Computed values

rhombohedral BiFeO₃ (+3% biaxial strain in the (0001) plane) was studied in DFT (PBEsol) (remark: doubtful), where its strain energy per atom equals 19.36 meV/atom.

lonsdaleite Ge (-2.4% biaxial strain in the (10-10) plane) was studied in GFN1-xTB (tight binding), where its strain energy per atom equals 11.45 meV/atom and its average in-plane stress (σxx + σyy)/2 (tensile > 0) equals -3.048 GPa.

HfZr2TiO8 (space group I-4) (+0.5% biaxial strain in the (110) plane) was studied in SevenNet-l3i5 (machine-learned potential), where its strain energy per atom equals -0.486 meV/atom and its average in-plane stress (σxx + σyy)/2 (tensile > 0) equals -0.866 GPa.

Hf1 La1 Na1 O6 Sn1 (space group #82) (+1.6% uniaxial strain along [110]) was studied in PET-OMAD-S (machine-learned potential), where its strain energy per atom equals 2.057 meV/atom and its σ (uniaxial, tension positive) equals 2.972 GPa.